{"compound": "Pt4 Sn1 Sr1", "space_group": "F-43m, #216", "method": "r2SCAN", "plasma frequency [eV]": 3.54, "rms Fermi velocity [×10⁵ m/s]": 4.06, "resistivity times mean free path [×10⁻¹⁶ Ω m²]": 16.4}
{"compound": "RbPtGe2", "space_group": "Cmcm", "method": "r2SCAN", "plasma frequency [eV]": 3.82, "rms Fermi velocity [×10⁵ m/s]": 6.22, "resistivity times mean free path [×10⁻¹⁶ Ω m²]": 22.8, "lowest plasma frequency [eV]": 1.98, "highest plasma frequency [eV]": 4.85, "resistivity times mean free path along best axis [×10⁻¹⁶ Ω m²]": 14.4}
{"compound": "Cr1 Ru6 V5", "space_group": "Cmmm, #65", "method": "r2SCAN", "plasma frequency [eV]": 4.06, "rms Fermi velocity [×10⁵ m/s]": 3.21, "resistivity times mean free path [×10⁻¹⁶ Ω m²]": 11.4, "lowest plasma frequency [eV]": 3.75, "highest plasma frequency [eV]": 4.34, "resistivity times mean free path along best axis [×10⁻¹⁶ Ω m²]": 9.77}
{"compound": "Ba4 Br1 Pt2", "space_group": "R-3m, #166", "method": "r2SCAN+rVV10", "plasma frequency [eV]": 2.37, "rms Fermi velocity [×10⁵ m/s]": 4.30, "resistivity times mean free path [×10⁻¹⁶ Ω m²]": 38.7, "lowest plasma frequency [eV]": 1.10, "highest plasma frequency [eV]": 2.79, "resistivity times mean free path along best axis [×10⁻¹⁶ Ω m²]": 28.5}
{"compound": "Ba3 Sn12 Sr1", "space_group": "Pmm2, #25", "method": "r2SCAN", "plasma frequency [eV]": 4.87, "rms Fermi velocity [×10⁵ m/s]": 8.57, "resistivity times mean free path [×10⁻¹⁶ Ω m²]": 20.0, "lowest plasma frequency [eV]": 2.26, "highest plasma frequency [eV]": 7.75, "resistivity times mean free path along best axis [×10⁻¹⁶ Ω m²]": 8.62}
{"compound": "La1 Pt1 Zr1", "space_group": "P4/nmm, #129", "method": "r2SCAN", "plasma frequency [eV]": 4.15, "rms Fermi velocity [×10⁵ m/s]": 4.68, "resistivity times mean free path [×10⁻¹⁶ Ω m²]": 13.8, "lowest plasma frequency [eV]": 4.06, "highest plasma frequency [eV]": 4.33, "resistivity times mean free path along best axis [×10⁻¹⁶ Ω m²]": 12.8}
{"compound": "Nb1 Pd4 Ti5", "space_group": "P4/mmm, #123", "method": "r2SCAN", "plasma frequency [eV]": 2.59, "rms Fermi velocity [×10⁵ m/s]": 2.17, "resistivity times mean free path [×10⁻¹⁶ Ω m²]": 17.4, "lowest plasma frequency [eV]": 2.12, "highest plasma frequency [eV]": 2.80, "resistivity times mean free path along best axis [×10⁻¹⁶ Ω m²]": 14.8}
{"compound": "Au1 Cu1 Sr1", "space_group": "P-6m2, #187", "method": "r2SCAN", "plasma frequency [eV]": 5.09, "rms Fermi velocity [×10⁵ m/s]": 8.41, "resistivity times mean free path [×10⁻¹⁶ Ω m²]": 16.5, "lowest plasma frequency [eV]": 4.06, "highest plasma frequency [eV]": 5.54, "resistivity times mean free path along best axis [×10⁻¹⁶ Ω m²]": 14.4}